DFT results

Calculations on the metal atom (of those within 4 Å) whose 1s level changes most at an O vacancy (charge +2) in amorphous InGaO_x (In/Ga = 1/5) with HSE06 on r2SCAN geometries (remark: such values missed their lab check; a learned potential made the glass; some sites include a lasting rearrangement of the glass) yield a size of the quadrupole coupling C_Q of ⁷¹Ga (mean over 6 sites where that is Ga) of 23.3 MHz, a size of the quadrupole coupling C_Q of ⁷¹Ga (lowest of 6 sites where that is Ga) of 11.0 MHz, a size of the quadrupole coupling C_Q of ⁷¹Ga (highest of 6 sites where that is Ga) of 35.7 MHz and a scatter (1σ) of the size of the quadrupole coupling C_Q of ⁷¹Ga (over 6 sites where that is Ga) of 8.4 MHz. With RPBE ΔSCF on r2SCAN+rVV10 geometries, we obtain for a Cl atom (bonded to Mo; one of 4 alike) of gaseous tetrachlorooxomolybdenum (MoOCl4) (gas phase, single molecule) (remark: its lab check passed, but lacked some of these elements) a core-level Cl 2p3/2 binding energy (from the vacuum level, calibrated to one measured line) of 205.68 eV and a core-level Cl 2p3/2 binding-energy shift (relative to Cl bonded to H in gaseous HCl) of -1.71 eV. Calculations on the transition state of the gas-phase protolysis Ni(CH2CHCH2)Cp + HCOOH → Ni(HCOO)Cp + CH3CHCH2 (on the triplet potential energy surface) with ωB97X-D3(BJ) yield a magnitude of the imaginary frequency of 1224 cm-1, a total Hirshfeld charge on the first reactant's atoms of 0.09 e and a net spin population on the first reactant's atoms of 1.93. Calculations on an O atom (bonded to 4 In; to 3 In without the defect; 2.70 Å from the defect) at an O vacancy holding one H (charge +1; as H on metal; the missing O was bonded to 3 In; nearest metals In at 2.0 Å, In at 2.1 Å, In at 2.2 Å, In at 3.7 Å and In at 3.7 Å) in amorphous InGaO_x (In/Ga = 3/1) with r2SCAN (remark: such values missed their lab check; a learned potential made the glass) yield a quadrupole coupling C_Q of ¹⁷O of 1.72 MHz and a field-gradient asymmetry η of 0.72. With HSE06, we obtain for a Pt atom occupying a Si lattice site (Pt(Si)) in low quartz (silicon(IV) oxide) (charge +1, spin 1/2, about C2 symmetry, nucleus: Si with 4 O at 1.60 to 1.62 Å, 5.63 Å from the atom with the most spin, mean of 2 alike) (remark: the ground state is unsure; the isotropic part lacks core polarization) a principal ²⁹Si hyperfine value (smallest in size) of 0.33 MHz, a principal ²⁹Si hyperfine value (middle in size) of 0.73 MHz and a principal ²⁹Si hyperfine value (largest in size) of 0.83 MHz. With harmonic transition-state theory on rev-vdW-DF2, we obtain for the reaction SiHOCH(CH2N(CH3)2)(CH3)* → dmap* + SiH* on Ni-terminated δ-Ni2Si(100) (axes b < a < c) (dmap: 1-dimethylamino-2-propoxide) (remark: this method missed its lab check on barriers) a log10 of the forward rate constant in s⁻¹ (200 °C) of 3.0, a log10 of the forward rate constant in s⁻¹ (300 °C) of 4.7, a log10 of the forward rate constant in s⁻¹ (400 °C) of 5.8 and a log10 of the backward rate constant in s⁻¹ (300 °C, per site at unit coverages) of 6.2. Calculations on an O atom (bonded to 1 In, 2 Ga and 1 Zn; to 1 In and 2 Ga without the defect; 3.65 Å from the defect) at interstitial H (charge -1; as a hydroxyl; nearest metals Zn at 2.3 Å, Ga at 2.4 Å, Zn at 2.9 Å, In at 2.9 Å and Ga at 3.0 Å) in amorphous 1:2:1 indium-gallium-zinc oxide with HSE06 on r2SCAN geometries (remark: such values missed their lab check; a learned potential made the glass; metals trap two of the electrons, and in HSE06 such forms are almost never as stable as charge +1; includes a lasting rearrangement of the glass) yield a quadrupole coupling C_Q of ¹⁷O of -2.86 MHz. Calculations on the Mo(111) surface reaction step MoCl4(s) + SiH3(s) → MoCl3(s) + SiH3Cl(s), with (s) denoting an adsorbed surface species with optB88-vdW//rev-vdW-DF2 (remark: this method puts whole depositions too far uphill) yield a reaction energy (each species adsorbed separately) of -0.10 eV. Calculations on Gd,Ta co-doped antipolar orthorhombic Pbca ZrO2 with 3.12% Gd and 3.12% Ta on the cation sites (zero pressure, one Zr30GdTaO64 SQS) with HSE06 on r2SCAN+rVV10 geometries (remark: not checked against measurements; 4f levels left out) yield a calculated band gap (counting any defect levels) of 5.27 eV. Calculations on the gas-phase dissociative electron attachment e⁻ + AsH2(tBu) → AsH(tBu)⁻ + H with B2GP-PLYP-D3(BJ)//ωB97X-D3(BJ) (remark: not checked against measurements) yield a thermochemical threshold energy at 0 K of 2.00 eV. With HSE06, we obtain for an O atom (bonded to 3 Al at 1.80 to 1.96 Å; 2.7 Å from the defect's centre; 2.6 Å into the amorphous Al2O3 from the interface) at an O vacancy (charge +2; 3.3 Å into the amorphous Al2O3 from the interface) in a stack of Al2O3 on the cation-terminated (001) face of In0.5Ga0.5As (remark: one small model of the interface; the alloy is an ordered stand-in) an intrinsic-atomic-orbital (IAO) charge of O (ground state) of -0.89 e. With rev-vdW-DF2, we obtain for the surface reaction Ta(CH2)(CH3)2Cl2* → Ta(CH3)2Cl2* + CH2* on the N termination of ε-phase TaN(10-11) (remark: this method puts whole depositions too far uphill) a reaction energy (each species adsorbed separately) of -0.56 eV. With r2SCAN+rVV10, we obtain for a Zn atom (in CH3Zn; bonded to C, and to 2 O of the surface) of reacted ZnMe2 (split into CH3Zn (on O) and CH3 (on Al)) on clean (0001)-oriented α-Al2O3 surface (at a coverage of 0.73/nm²) (remark: other products may be lower) a bond length Zn-C of 1.92 Å, a shortest bond length Zn-O (to the surface) of 2.01 Å, a longest bond length Zn-O (to the surface) of 2.06 Å and a height above the adsorbate-free surface's top heavy atom of 1.4 Å. Calculations on gaseous WCp(CO)⁺ (cation of: carbonyl(cyclopentadienyl)tungsten) with ωB97M-V//ωB97X-D3(BJ) yield a ground-state spin multiplicity of 3. Calculations on orthorhombic Ca2MgPd2 (#71) (monocrystalline with (001) top facet, current flow in the plane of that facet and normal to [100], zero surface specularity) with r2SCAN + a Boltzmann size-effect model (remark: not checked against measurements; its bulk resistivity comes from a calculation that missed its lab check) yield a square-wire resistivity at 295 K (5 nm wide) of 27.9 μΩ cm, a square-wire resistivity at 295 K (10 nm wide) of 17.8 μΩ cm and a square-wire resistivity at 295 K (20 nm wide) of 12.4 μΩ cm. Calculations on ZrHg3 (Pm-3m) (r2SCAN structure) with r2SCAN (remark: the lattice has imaginary phonons at 295 K in one or more functionals) yield a product ρλ of resistivity and mean free path (constant mean free path) of 11.6 ×10⁻¹⁶ Ω m². Calculations on tetragonal GaMg (#88) (r2SCAN lattice parameters and atomic positions) with r2SCAN+SOC yield a ballistic conductance per area (across the (001) plane) of 0.372 ×10¹⁵ S/m², a ballistic conductance per area (across the (100) plane) of 0.495 ×10¹⁵ S/m², a ballistic conductance per area (across the (110) plane) of 0.497 ×10¹⁵ S/m², a ballistic conductance per area (across the (101) plane) of 0.391 ×10¹⁵ S/m² and a ballistic conductance per area (across the (111) plane) of 0.405 ×10¹⁵ S/m². Calculations on layered h-GaN (constrained flat) with 16.7% Sc on the cation sublattice and the dopants successively filling adjacent c-planes (fully relaxed Ga40Sc8N48 supercell) with PBEsol (remark: not checked against measurements) yield an energy relative to the wurtzite phase of 340.9 meV per formula unit. With r2SCAN+rVV10, we obtain for a vdW bilayer of In2S3 with α-In2Se3-type layers stacked AcBbA BcCaB and their four-coordinate sides in contact (stacking listed bottom to top, anions in uppercase) (remark: not checked against measurements; a layer's own planes slip at some shifts, so it may keep its form only by symmetry) an interlayer spacing between the facing atomic planes of 3.029 Å, an electrostatic potential step (vacuum above minus below) of 19.6 mV, an interlayer shear mode of rigid layers of 14.8 cm-1, an interlayer breathing mode of rigid layers of 25.4 cm-1, a mean electrostatic potential at the upper layer's atoms minus the lower's of 18.8 mV and an electron transfer from the lower layer to the upper of -0.02 ×10¹² cm⁻². With rev-vdW-DF2, we obtain for monoclinic hafnium(IV) chloride (#13) (remark: has imaginary modes) a highest phonon frequency, without LO-TO splitting of 381 cm-1, a zero-point energy of 0.031 eV/atom and a vibrational entropy at 298 K per mole of formula units of 187.1 J/(mol K). Calculations on the decomposition CH3CHCH2* → CH2CHCH2* + H* over MnP-structured RhSi (011), Si termination, axes b < a < c with rev-vdW-DF2 yield a C-H distance in the transition state (breaking bond) of 1.47 Å, a magnitude of the transition state's imaginary frequency (rigid slab) of 635 cm-1, a net Bader charge on the adsorbate in the transition state of -0.35 e and a zero-point correction to the forward barrier of -0.17 eV. With rev-vdW-DF2, we obtain for the In_Mo defect 1.5 Å beneath the Si-terminated (110) surface of Mo3Si (In shifts off the site during geometry optimization) a height of In above the clean surface's top atoms of 0.20 Å, a displacement of In from the lattice site of 1.73 Å, a distance from In to the nearest Si of 2.47 Å, a distance from In to the nearest Mo of 2.90 Å, a Bader charge of In of 0.02 e and a largest displacement of a host atom of 0.31 Å. Calculations on Se on O's site in monoclinic ZrO2 (P21/c) (in its lowest form at each charge) with r2SCAN (remark: not checked against measurements) yield a lowest principal value of the elastic dipole (positive if it expands the crystal) (charge +2, Fermi level at the valence band top) of 12.1 eV, a middle principal value of the elastic dipole (positive if it expands the crystal) (charge +2, Fermi level at the valence band top) of 14.9 eV and a highest principal value of the elastic dipole (positive if it expands the crystal) (charge +2, Fermi level at the valence band top) of 17.3 eV. Calculations on the ligand transfer O* + SOCl2 → O-SOCl* + Cl*, which hands Cl to a top In atom (originally bonded to 5 O) on clean In2O3(111), bixbyite (D5_3) structure (periodic surface cell, 1.78 nm² in area) with transition-state theory on r2SCAN+rVV10 (remark: not checked against measurements; the barrier may be largely the molecule's release from another site; the ligand ends on another atom) yield a log10 of the rate of crossing the barrier in s⁻¹ (from the gas at 1 Torr, per free site, 250 °C) of 4.5, a log10 of the rate of crossing the barrier in s⁻¹ (from the gas at 1 Torr, per free site, 350 °C) of 3.9, a log10 of the rate constant of crossing the barrier in s⁻¹ (from the adsorbed state, 150 °C) of 5.4, a log10 of the rate constant of crossing the barrier in s⁻¹ (from the adsorbed state, 250 °C) of 6.9 and a log10 of the rate constant of crossing the barrier in s⁻¹ (from the adsorbed state, 350 °C) of 7.9. Calculations on cleavage on the (210) plane of Si (Fd-3m) (cut between atomic planes 0.61 Å apart) with r2SCAN yield a largest atomic magnetic moment (at a rigid opening of 1.9 Å) of 0.16 μB, a largest atomic magnetic moment (at a rigid opening of 2.6 Å) of 0.22 μB, a largest atomic magnetic moment (at a rigid opening of 3.6 Å) of 0.18 μB and a largest atomic magnetic moment (rigidly separated, far apart) of 0.18 μB. With HSE06, we obtain for B-doped wurtzite Al0.75Sc0.25N with B on 2.08% of cation sites (zero pressure, one Al35Sc12BN48 SQS) (remark: not checked against measurements) a lattice constant a of 3.213 Å and a lattice constant c of 4.971 Å. Calculations on the ZnBr + H⁻ channel of DEA to gaseous ZnHBr with ωB97M-V//ωB97X-D3(BJ) (remark: not checked against measurements) yield a thermochemical threshold energy at 0 K of 2.60 eV. Calculations on a single Cu adatom on bare CoSi2(111), ending in a Si-Co-Si trilayer with rev-vdW-DF2 (remark: the same calculation in r2SCAN+rVV10 missed its lab check on metal adatoms) yield an adsorption energy from the free atom (negative if bound) of -4.058 eV. With a collision-limit estimate on CCSD(T)//PBE0-D3(BJ), we obtain for the gas-phase reaction TaCl4(NEt2) → TaCl4 + NEt2 (remark: not checked against measurements) a log10 of an upper bound on the high-pressure rate constant in s⁻¹ (200 °C) of -15.5, a log10 of an upper bound on the high-pressure rate constant in s⁻¹ (300 °C) of -9.3 and a log10 of an upper bound on the high-pressure rate constant in s⁻¹ (400 °C) of -5.0. With r2SCAN+rVV10//rev-vdW-DF2, we obtain for cyclo[C(C(CH2)(CH3))CHCHC(CH3)CHCH] adsorbed on Ru(10-11) (remark: the same calculation in rev-vdW-DF2 missed its lab check on binding energies) a harmonic free energy of adsorption at 10 Pa (200 °C) of -3.21 eV, a harmonic free energy of adsorption at 10 Pa (300 °C) of -2.88 eV and a harmonic free energy of adsorption at 10 Pa (400 °C) of -2.55 eV. Calculations on the reaction N-Hf(NH2)(NEtMe)2* + NH3 → N-Hf(NH2)2(NEtMe)* + HNEtMe (co-reactant's ligand exchange; following N-H* + Hf(NEtMe)4 → N-Hf(NEtMe)3* + HNEtMe and then N-Hf(NEtMe)3* + NH3 → N-Hf(NH2)(NEtMe)2* + HNEtMe; the grafted Hf is bonded to one NH and one NH2 of the surface) on β-Si3N4(0001) bearing 6.0 NH2 groups and 6.0 NH groups per nm² (slab model with a 1.50 nm² lateral cell) with rev-vdW-DF2//r2SCAN+rVV10 (remark: not checked against measurements) yield an adsorption energy before reaction (negative if bound) of -0.53 eV, a reaction energy (from the separated reactants to the separated products) of 0.35 eV, a reaction energy (from the separated reactants to the separated products, at the best site found) of 0.22 eV, a reaction energy (from the separated reactants to the adsorbed products, before desorption) of -0.09 eV and a desorption energy of the gaseous product of 0.44 eV. Calculations on the gas-phase ion-pair formation e⁻ + MoO2Cl2(NHMe2) → MoOCl2(NHMe2)⁺ + O⁻ + e⁻ with r2SCAN-D4//ωB97X-D3(BJ) (remark: not checked against measurements) yield a thermochemical threshold energy at 0 K of 11.46 eV.